Simulation summary

When gaseous InMe2(OSiMe3) (name: dimethyl(trimethylsiloxo)indium) is calculated with binary-encounter-Bethe (BEB) theory on Hartree-Fock orbitals with an ωB97M-V threshold (remark: not checked against measurements), the ⟨σ_ion v⟩ for Maxwellian electrons at kT_e = 2 eV is 5.6e-16 m³/s and the ⟨σ_ion v⟩ for Maxwellian electrons at kT_e = 3 eV is 4.5e-15 m³/s.
When a surface Al atom (bonded to 9 Al, and to C of the adsorbate; level with the adsorbate-free surface's top heavy atom) beside the adsorbed product of the step Ni(CO)4 → Ni(CO)3* + CO* on pristine aluminum (111) substrate (surface coverage 0.91 nm⁻²) is calculated with r²SCAN+rVV10 (remark: the product may have lower forms), the shortest Al–Al bond length is 2.81 Å, the Al-Al bond length (max) is 2.86 Å and the surface–adsorbate Al–C bond length is 2.01 Å.
We ran r²SCAN on HSE06 geometries on the B_{Si}–Si_{Hf} pair in hafnon (HfO4Si) (charge 0, spin 1/2, about C1 symmetry, nucleus: Hf with 8 O at 2.00 to 2.49 Å, 2.49 Å from the atom with the most spin) (remark: a lower, rearranged state exists) and found that its net unpaired spin inside the atomic Voronoi polyhedron is -0.010 electrons.
We ran PBEsol on HSE06 geometries on the La_{Hf}–S_{O} pair in monoclinic HfO2 (charge 0, spin 1/2, on the O site with 3 Hf at a mean 2.08 Å, about C1 symmetry, nucleus: Hf with 6 O at 2.05 to 2.20 Å and 1 S at 2.49 Å, 2.49 Å from the atom with the most spin) (remark: this charge is never the stable one; the isotropic part lacks core polarization) and found that its ¹⁷⁷Hf isotropic hyperfine parameter a_iso is -9.29 MHz and its ¹⁷⁷Hf anisotropic hyperfine parameter b (A∥ = a + 2b) is -0.44 MHz.
We ran r²SCAN with HSE06 band edges on the Ti_{In} defect in ordered In0.5Al0.5P (P-4m2, no. 115) (remark: such peaks were too low in GaN; this method missed its lab check on levels) and found that its Eem (radiative e⁻ capture, initial charge +1) is 1.12 eV.
When a single Zr adatom on Ag(111) is calculated with transition-state theory on RPBE with r²SCAN+rVV10's prefactor (remark: the same calculation in r2SCAN+rVV10 missed its lab check on barriers; only a scale, as the barrier is under 3 kT), the adatom hop rate per path along the easy diffusion direction at 25 °C is 5.6e+11 s⁻¹, the adatom hop rate per path along the easy diffusion direction at 100 °C is 6.6e+11 s⁻¹, the adatom hop rate per path along the easy diffusion direction at 250 °C is 8e+11 s⁻¹ and the adatom hop rate per path along the easy diffusion direction at 400 °C is 8.9e+11 s⁻¹.
When oxygen interstitial defect in amorphous In-Ga-Zn oxide of metal composition In:Ga:Zn = 3:2:1 (average over sites) is calculated with r²SCAN + transition-state theory (remark: a learned potential made the glass; not checked against measurements; it may sooner change its charge at some sites; a lower hop is often missed), the log₁₀(k/s⁻¹) for the lowest-barrier hop of the excess oxide ion, q = -2, 100 °C is 2.3, the log₁₀(k/s⁻¹) for the lowest-barrier hop of the excess oxide ion, q = -2, 250 °C is 5.3 and the log₁₀(k/s⁻¹) for the lowest-barrier hop of the excess oxide ion, q = -2, 400 °C is 6.9.
When the band of the Si-O stretch of OH bonded to Si (mixed with the motion of the slab's own bonds; the higher in wavenumber of 2 such; one mode per cell) at the reacting site before the step O-MoCl4* + H2O → O-MoCl3(OH)* + HCl (earlier: MoCl5 binds at O-H and loses Cl as HCl) on low-cristobalite SiO2(101) (single-silanol coverage: 4.9 nm⁻²) (1.6 nm² supercell) is calculated with DFT-PBEsol, the avg. bond length (stretching bonds) is 1.632 Å.
We ran r²SCAN+rVV10 on the reaction Cl* + H* → HCl (ligand's removal by adsorbed hydrogen; following HCl → Cl* + H*) on clean tantalum (110) surface (surface cell area 1.23 nm²) and found that its difference in zero-point energy between the separated products and the reactant state (products minus reactant) is -0.04 eV.
When the reaction NiCp(NO)* → Ni(Cp)* + NO* on Si-terminated NiSi2(111) precovered with 5.2 CH3 per nm² (1.15 nm² surface supercell) is calculated with rev-vdW-DF2, the Ni–N distance in the transition state, breaking bond is 2.45 Å, the transition-state imaginary-mode wavenumber with immobile slab atoms, sign dropped is 132 cm⁻¹, the Q_ads^TS (Bader, net) is -0.85 e and the ΔZPE‡ (forward) is -0.02 eV.
When a Ga vacancy near the interface of Al2SiO5 on GaN(0001) (4.1 Å into the GaN from interface 2, the N face, (000-1), of GaN against Al2SiO5, at a site bonded to 4 N) is calculated with HISS (remark: one site in one model; a nearby site is lower; a lower state of another sort isn't counted; the same calculation in HSE06 missed its lab check), the effective correlation energy U for defect charge q = -2 is 0.37 eV.
We ran HSE06 ΔSCF on r²SCAN geometries on an O atom (neighbours In at 2.06 Å (which has 5 O), In at 2.06 Å (5 O), In at 2.11 Å (6 O); 2.77 Å from the defect) at an O vacancy (charge 0; the missing O was bonded to 3 In and 1 Ga; nearest metals Ga at 1.5 Å, In at 2.0 Å, In at 2.4 Å, In at 2.5 Å and Ga at 3.5 Å) in amorphous In-Ga-O with In:Ga = 1:1 (remark: not checked against measurements; a learned potential made the glass) and found that its O 1s BE shift vs. mean O BE of the defect-free film is -0.31 eV.